DFT results

Q: What does r²SCAN give for hexagonal PdYAs (space group P63mc)?
A: The lowest q = 0 optical phonon frequency ν_opt (minus sign if imaginary) is 69.95 1/cm.

Q: What does SevenNet-0+D3(BJ) (machine-learned potential) give for cubic TaAlBa2O6 (space group Fm-3m)?
A: The atomic volume is 12.8 Å3/atom.

Task: estimate the GGA-PBEsol result for rhombohedral RhKSe2 (space group R3m) ((0001) biaxial strain, ε = -1.5%) (remark: without LO-TO splitting).
Answer: maximum zone-center phonon frequency (no LO-TO splitting) 247 1/cm

Q: What does GGA-PBEsol give for orthorhombic Mg3HgTe4 (space group Amm2)?
A: The lowest q = 0 optical phonon frequency ν_opt (minus sign if imaginary) is 22.25 1/cm.

Task: estimate the HSE result for tetragonal Ga3CuP2Se2 (space group P-4m2).
Answer: E_form -0.57 eV atom⁻¹

Q: What does r2SCAN+SOC give for tetragonal TaSiSb (space group P4/nmm)?
A: The density of states N(E) averaged over approximately EF ± 0.2 eV is 0.192 states/eV per atom.

Q: What does GGA-PBEsol give for tetragonal InScY2N4 (space group P4/mmm) ((001) biaxial strain, ε = +3%)?
A: The atomic volume is 13.8 Å3/atom.

Q: What does HSE give for wurtsalt ZrZnN2?
A: The computed Eg (direct) is 3.853 eV.